DFT results

We ran HSE06 on r2SCAN geometries on O interstitial at the Si core of the vacancy-type Frank partial in SiC (space group P6_3mc) (polytype 4H, Burgers vector b = 1/4[0001], line sense ⟨11-20⟩, fault lying in (0001), best core structure located, defects 12.3 Å apart along the core) (remark: not checked against measurements) and found that its stable q (core site, EF − EV = Eg/2) is 0.00 e, its thermodynamically stable defect charge state in bulk, midgap Fermi level is 0.00 e, its Fermi level above the bulk VBM at which the defect at the core changes between charge states +2 and 0 is 1.14 eV and its charge transition level ε(0/-2) in the bulk, relative to the VBM is 2.50 eV.